ThPd2Si2 (I4/mmm)
functional: r²SCAN
electronic density of states at the Fermi level N(E_F): 0.42 per eV per atom